Crystal & Symmetry & Method & Mean distance from the S site to its first shell of neighbours [Å] \\
\hline
NpCuS2 & P21/c & DFT-PBEsol & 2.530 \\
monoclinic ZrV$_2$S$_4$ & Cm, #8 & DFT-r2SCAN & 2.534 \\
ZrMo2S8 & C2/m & r2SCAN+D3(BJ) & 2.219 \\
monoclinic YNbS$_4$ & C2/c, #15 & DFT-r2SCAN & 2.398 \\
monoclinic triiron tetrasulfide (Fe$_3$S$_4$) & C2/m, #12 & DFT-PBEsol & 2.255 \\
monoclinic MgZn$_3$W$_4$S$_{16}$ & C2, #5 & DFT-r2SCAN & 2.411 \\
monoclinic C$_{12}$H$_{16}$CdN$_2$S$_8$ & C2/m, #12 & r2SCAN+D3(BJ) & 1.474 \\
C7H6N2S8 & C2 & r2SCAN+D3(BJ) & 1.552 \\
monoclinic LiS$_8$ & Cm, #8 & DFT-r2SCAN & 1.895 \\
monoclinic RuInS$_4$ & P2$_1$/c, #14 & DFT-r2SCAN & 2.385 \\
monoclinic Ba$_2$CaTaS$_6$ & C2/m, #12 & DFT-r2SCAN & 2.431 \\
Ba3TaS6 & C2/m & DFT-r2SCAN & 2.443 \\
monoclinic WPS$_5$ & C2/c, #15 & DFT-r2SCAN & 2.151 \\
monoclinic KS$_3$ & C2, #5 & DFT-PBEsol & 2.072 \\
Nb2MoS8 & C2/m & DFT-r2SCAN & 2.410 \\
Cs2BaCd2S4 & C2/m & DFT-HSE06 & 2.600 \\
monoclinic ordered Mo$_{0.75}$W$_{0.25}$S$_3$ & Cm, #8 & r2SCAN+rVV10 & 2.264 \\
BiSbS3 & C2/m & DFT-PBEsol & 2.795 \\
monoclinic KBi$_2$NbS$_6$ & C2/m, #12 & DFT-PBEsol & 2.887 \\
monoclinic KNaNb$_2$S$_6$ & Cm, #8 & DFT-PBEsol & 2.500 \\